amorphous InGaZnO4 of low density (5.53 g/cm³), O atom (neighbours Ga at 1.82 Å (which has 4 O), Zn at 2.02 Å (5 O), In at 2.08 Å (5 O); 2.38 Å from the defect) at an O vacancy (charge +2; the missing O was bonded to 1 In and 2 Ga; nearest metals In at 2.3 Å, Ga at 2.5 Å, Zn at 2.9 Å, Ga at 3.1 Å and Ga at 3.5 Å), 1 eV broadening, energy scale calibrated to ZnO's measured peak by LAK with a full core hole on r2SCAN geometries (remark: not checked against measurements; a learned potential made the glass) => O K-edge absorption cross section at the 1st of 2 peaks 0.98 Mb, cross section at the 2nd of 2 maxima in the O K-edge NEXAFS 0.82 Mb
non-crystalline In–Ga–Zn oxide with [In]:[Ga]:[Zn] = 2:1:2, O atom (neighbours Ga at 1.90 Å (which has 4 O), Zn at 1.97 Å (4 O), Zn at 2.00 Å (4 O), Zn at 2.13 Å (5 O)), defect-free, melt-quenched sample 3, broadened by 1 eV, energy scale aligned to the experimental peak of ZnO by r2SCAN with half a core hole (remark: not checked against measurements; a learned potential made the glass) => O K-edge absorption cross section at the 1st of 2 peaks 1.29 Mb, cross section at the 2nd of 2 maxima in the O K-edge NEXAFS 1.17 Mb
non-crystalline In–Ga–Zn oxide with [In]:[Ga]:[Zn] = 1:3:6, O atom (neighbours Ga at 1.83 Å (which has 4 O), Zn at 1.95 Å (4 O), Zn at 1.95 Å (4 O)), defect-free, melt-quenched sample 3, broadened by 1 eV, energy scale aligned to the experimental peak of ZnO by r2SCAN with half a core hole (remark: not checked against measurements; a learned potential made the glass) => O K-edge absorption cross section at the 1st of 2 peaks 1.30 Mb, cross section at the 2nd of 2 maxima in the O K-edge NEXAFS 0.58 Mb
amorphous In-Ga-Zn oxide (In:Ga:Zn = 5:1:3), O atom (of a hydroxyl; neighbours In at 2.18 Å (which has 6 O), In at 2.20 Å (5 O), Zn at 2.33 Å (5 O); H at 0.983 Å; 0.98 Å from the defect) at interstitial H (charge +1; as a hydroxyl; nearest metals In at 2.5 Å, In at 2.7 Å, Zn at 2.8 Å, In at 2.9 Å and In at 3.0 Å), 1 eV broadening, energy scale calibrated to ZnO's measured peak by r2SCAN with a full core hole (remark: not checked against measurements; a learned potential made the glass) => O K-edge absorption cross section at the 1st of 3 peaks 1.03 Mb, cross section at the 2nd of 3 maxima in the O K-edge NEXAFS 1.04 Mb, photoabsorption cross-section σ at the 3rd of 3 O K-edge peaks 0.95 Mb
non-crystalline In–Ga–Zn oxide with [In]:[Ga]:[Zn] = 4:2:3, O atom (neighbours In at 2.16 Å (which has 5 O), In at 2.17 Å (6 O), In at 2.20 Å (6 O), In at 2.26 Å (6 O)), defect-free, melt-quenched sample 2, broadened by 1 eV, energy scale aligned to the experimental peak of ZnO by r2SCAN with half a core hole (remark: not checked against measurements; a learned potential made the glass) => O K-edge absorption cross section at the 1st of 2 peaks 0.99 Mb, cross section at the 2nd of 2 maxima in the O K-edge NEXAFS 0.93 Mb
non-crystalline In–Ga–Zn oxide with [In]:[Ga]:[Zn] = 1:1:4, O atom (neighbours Zn at 1.92 Å (which has 4 O), Zn at 2.00 Å (4 O), Zn at 2.01 Å (4 O), Zn at 2.05 Å (4 O); 2.42 Å from the defect) at an O vacancy (charge +2; the missing O was bonded to 1 Ga and 3 Zn; nearest metals Zn at 2.2 Å, Zn at 2.4 Å, Ga at 2.4 Å, Zn at 2.6 Å and Ga at 3.1 Å), convolved with a 1 eV broadening function, energies calibrated on the observed peak of ZnO by LAK with a full core hole on r2SCAN geometries (remark: not checked against measurements; a learned potential made the glass) => O K-edge absorption cross section at the 1st of 3 peaks 1.13 Mb, cross section at the 2nd of 3 maxima in the O K-edge NEXAFS 0.69 Mb, photoabsorption cross-section σ at the 3rd of 3 O K-edge peaks 0.43 Mb
non-crystalline In–Ga–Zn oxide with [In]:[Ga]:[Zn] = 1:3:2, O atom (neighbours Zn at 1.88 Å (which has 4 O), Zn at 1.95 Å (4 O), In at 2.12 Å (5 O)), defect-free, melt-quenched sample 2, broadened by 1 eV, energy scale aligned to the experimental peak of ZnO by r2SCAN with half a core hole (remark: not checked against measurements; a learned potential made the glass) => O K-edge absorption cross section at the 1st of 5 peaks 0.82 Mb, cross section at the 2nd of 5 maxima in the O K-edge NEXAFS 0.76 Mb, photoabsorption cross-section σ at the 3rd of 5 O K-edge peaks 0.85 Mb, σ_peak (O K-edge, peak 4 of 5) 0.82 Mb, σ_peak (O K-edge, peak 5 of 5) 0.55 Mb
non-crystalline In–Ga–Zn oxide with [In]:[Ga]:[Zn] = 5:1:6, O atom (neighbours Ga at 1.86 Å (which has 4 O), Zn at 1.96 Å (4 O), In at 2.15 Å (5 O), Zn at 2.29 Å (4 O); 2.83 Å from the defect) at an O vacancy (charge +2; the missing O was bonded to 1 In, 1 Ga and 2 Zn; nearest metals In at 2.2 Å, Zn at 2.6 Å, Zn at 2.8 Å, Ga at 2.9 Å and Zn at 3.0 Å), convolved with a 1 eV broadening function, energies calibrated on the observed peak of ZnO by r2SCAN with half a core hole (remark: not checked against measurements; a learned potential made the glass; the structure isn't a minimum in HSE06) => O K-edge absorption cross section at the 1st of 3 peaks 1.00 Mb, cross section at the 2nd of 3 maxima in the O K-edge NEXAFS 1.24 Mb, photoabsorption cross-section σ at the 3rd of 3 O K-edge peaks 0.58 Mb
non-crystalline In–Ga–Zn oxide with [In]:[Ga]:[Zn] = 3:1:1, O atom (neighbours Ga at 1.87 Å (which has 4 O), In at 2.13 Å (5 O), In at 2.16 Å (5 O)), defect-free, melt-quenched sample 4, broadened by 1 eV, energy scale aligned to the experimental peak of ZnO by r2SCAN with a full core hole (remark: not checked against measurements; a learned potential made the glass) => O K-edge absorption cross section at the 1st of 3 peaks 1.10 Mb, cross section at the 2nd of 3 maxima in the O K-edge NEXAFS 0.49 Mb, photoabsorption cross-section σ at the 3rd of 3 O K-edge peaks 0.46 Mb
non-crystalline In–Ga–Zn oxide with [In]:[Ga]:[Zn] = 2:2:1, O atom (of a hydroxyl; neighbours In at 2.17 Å (which has 6 O), In at 2.24 Å (6 O), In at 2.28 Å (6 O); H at 0.988 Å; 0.99 Å from the defect) at interstitial H (charge +1; as a hydroxyl; nearest metals In at 2.3 Å, Ga at 2.6 Å, In at 2.6 Å, In at 2.7 Å and Ga at 2.9 Å), convolved with a 1 eV broadening function, energies calibrated on the observed peak of ZnO by r2SCAN with a full core hole (remark: not checked against measurements; a learned potential made the glass) => O K-edge absorption cross section at the 1st of 2 peaks 0.96 Mb, cross section at the 2nd of 2 maxima in the O K-edge NEXAFS 1.40 Mb
non-crystalline In–Ga–Zn oxide with [In]:[Ga]:[Zn] = 2:1:1, O atom (neighbours Ga at 1.83 Å (which has 4 O), Zn at 1.94 Å (4 O), In at 2.10 Å (5 O); 3.05 Å from the defect) at an O vacancy (charge +2; the missing O was bonded to 1 In, 2 Ga and 1 Zn; nearest metals Ga at 2.1 Å, Ga at 2.2 Å, In at 2.7 Å, Ga at 3.0 Å and Zn at 3.1 Å), convolved with a 1 eV broadening function, energies calibrated on the observed peak of ZnO by r2SCAN with a full core hole (remark: not checked against measurements; a learned potential made the glass; includes a lasting rearrangement of the glass) => O K-edge absorption cross section at the 1st of 4 peaks 0.95 Mb, cross section at the 2nd of 4 maxima in the O K-edge NEXAFS 0.82 Mb, photoabsorption cross-section σ at the 3rd of 4 O K-edge peaks 0.87 Mb, σ_peak (O K-edge, peak 4 of 4) 0.39 Mb
indium gallium oxide (amorphous, 3 In per 1 Ga), O atom (neighbours Ga at 1.91 Å (which has 4 O), In at 2.18 Å (5 O), In at 2.29 Å (6 O), In at 2.36 Å (6 O); 3.76 Å from the defect) at an O vacancy (charge +2; the missing O was bonded to 2 In and 2 Ga; nearest metals In at 2.2 Å, Ga at 2.4 Å, In at 2.5 Å, Ga at 2.6 Å and Ga at 3.4 Å), convolved with a 1 eV broadening function, energies calibrated on the observed peak of ZnO by r2SCAN with a full core hole (remark: not checked against measurements; a learned potential made the glass; includes a lasting rearrangement of the glass) => O K-edge absorption cross section at the 1st of 3 peaks 1.38 Mb, cross section at the 2nd of 3 maxima in the O K-edge NEXAFS 0.77 Mb, photoabsorption cross-section σ at the 3rd of 3 O K-edge peaks 0.49 Mb
indium zinc oxide (amorphous, 1 In per 1 Zn), O atom (neighbours In at 2.01 Å (which has 5 O), Zn at 2.08 Å (4 O), In at 2.12 Å (6 O), In at 2.38 Å (6 O)), defect-free, melt-quenched sample 2, broadened by 1 eV, energy scale aligned to the experimental peak of ZnO by r2SCAN with half a core hole (remark: not checked against measurements; a learned potential made the glass) => O K-edge absorption cross section at the 1st of 4 peaks 0.99 Mb, cross section at the 2nd of 4 maxima in the O K-edge NEXAFS 0.95 Mb, photoabsorption cross-section σ at the 3rd of 4 O K-edge peaks 0.93 Mb, σ_peak (O K-edge, peak 4 of 4) 0.39 Mb
indium gallium oxide (amorphous, 1 In per 1 Ga), O atom (neighbours Ga at 1.91 Å (which has 5 O), In at 2.09 Å (4 O), In at 2.13 Å (5 O); 3.06 Å from the defect) at an O vacancy (charge 0; the missing O was bonded to 2 In and 1 Ga; nearest metals In at 1.8 Å, In at 2.3 Å, Ga at 3.0 Å, Ga at 3.1 Å and Ga at 3.3 Å), convolved with a 1 eV broadening function, energies calibrated on the observed peak of ZnO by LAK with a full core hole on r2SCAN geometries (remark: not checked against measurements; a learned potential made the glass) => O K-edge absorption cross section at the 1st of 4 peaks 0.51 Mb, cross section at the 2nd of 4 maxima in the O K-edge NEXAFS 0.93 Mb, photoabsorption cross-section σ at the 3rd of 4 O K-edge peaks 0.68 Mb, σ_peak (O K-edge, peak 4 of 4) 0.63 Mb